Calculated properties

compound; symmetry; theory; bulk modulus [GPa]
Mn2V3O8; #12; r2SCAN+U; 149
Ca2SF2; #164; DFT (r2SCAN); 73